| crystal | case | functional | remark | isotropic ²⁹Si hyperfine coupling a [MHz] | axial ²⁹Si hyperfine coupling b (A∥ = a + 2b) [MHz] |
|---|---|---|---|---|---|
| diamond cubic silicon | substitutional As neighboring the C interstitial, charge 0, spin 1/2, about Cs symmetry, nucleus: Si with 3 Si at 2.31 to 2.37 Å and 1 As at 2.34 Å, 3.36 Å from the atom with the most spin, mean of 2 alike | HSE06 | sensitive to the k-mesh; the isotropic part lacks core polarization | -33.3 | -5.50 |